Q: What does HSE06 give for the S_{O}–Cuᵢ pair in α-quartz SiO₂ (charge 0, spin 1/2, about C1 symmetry, nucleus: O with 2 Si at 1.61 to 1.66 Å, 2.86 Å from the atom with the most spin) (remark: this charge is never the stable one)?
A: The atomic p spin population ρ_p (PAW sphere) is 0.078 electrons.

Task: estimate the HSE06 result for the Ge_{Zr}–N_{O} pair in m-ZrO₂ (charge 0, spin 1/2, on the O site with 3 Zr at a mean 2.09 Å, about C1 symmetry, nucleus: O with 3 Zr at 2.05 to 2.17 Å, 2.81 Å from the atom with the most spin) (remark: this charge is never the stable one).
Answer: atomic p spin population ρ_p (PAW sphere) 0.025 electrons